crystal & space group & case & theory & remark & result \\
\hline
I$_{6}$MgSr$_{2}$ & C2/m & - & SOGGA & - & calculated smallest direct gap 3.127 eV \\
Ge$_{4}$Si & R$\bar{3}$m & at 4.5 GPa & DFT (PBEsol) & - & volume 21.0 Å³/atom \\
Al$_{4}$Ga$_{4}$SSe$_{7}$ & P3m1 & - & HSE06+D3 & - & volume 24.8 Å³/atom \\
NaPdSr$_{3}$ & I4mm & - & r2SCAN meta-GGA & - & bulk modulus 15 GPa \\
Nb$_{7}$Ru & I4/mmm & - & DFT (PBEsol) & - & formation energy -0.13 eV/atom \\
Br$_{6}$GaSb & R$\bar{3}$ & - & r2SCAN meta-GGA & - & volume 29.5 Å³/atom \\
AuBi$_{3}$CoCu & P$\bar{3}$m1 & -2.4% biaxial strain in the (11-20) plane, other dimensions held & r2SCAN meta-GGA & - & calculated band gap 0.00 eV \\
Pt$_{4}$Si$_{3}$Sr$_{2}$ & I$\bar{4}$m2 & -3% biaxial strain in the (100) plane, other dimensions held & MACE-MPA-0 (machine-learned potential) & - & energy relative to the unstrained cell 29.96 meV/atom; mean in-plane stress, positive in tension -8.778 GPa \\
Cu4Se3 & I41/amd & - & MACE-MPA-0 (machine-learned potential) & - & shear modulus (Hill average) 5.41 GPa; Young's modulus (Hill average) 15.65 GPa; elastic constant C11 57.83 GPa; elastic constant C12 28.71 GPa; elastic constant C13 58.04 GPa; elastic constant C33 116.8 GPa \\
FITeZr & R3m & R3m order with 55% unlike pairs & evGW@r2SCAN & - & calculated band gap 1.94 eV \\
Al$_{4}$CoCuNb$_{2}$ & R$\bar{3}$m & - & SevenNet-0 (machine-learned potential) & - & elastic constant C11 116.5 GPa; elastic constant C12 234.2 GPa; elastic constant C13 87.04 GPa; elastic constant C33 337.9 GPa; elastic constant C44 12.38 GPa \\
HgPbSe$_{2}$ & I$\bar{4}$2d & - & HSE06 hybrid DFT & - & formation energy -0.33 eV/atom \\
C6H18BGaO & P21/c & at 1 GPa & r2SCAN+D3(BJ)-ATM & doubtful: the cell isn't fully relaxed & mean electron effective mass 0.89 m_e \\
CdNb$_{2}$O$_{6}$ & C2/m & -3.6% biaxial strain in the (001) plane & r2SCAN meta-GGA & - & onset of strong absorption (10 per μm) 4.598 eV; reflectance at 589 nm 14.65 %; refractive index at 589 nm 2.240; extinction coefficient at 589 nm 0.000; refractive index at 193 nm 2.192; extinction coefficient at 193 nm 1.431 \\
F$_{6}$Li$_{2}$Sn & P321 & -1% biaxial strain in the (10-10) plane & r2SCAN+D3(BJ)-ATM & doubtful: the cell may not be fully relaxed & mean electron effective mass 0.77 m_e \\
AuFeMnPd & I$\bar{4}$m2 & - & DFT (PBEsol) & - & net magnetic moment 0.21 μB/atom \\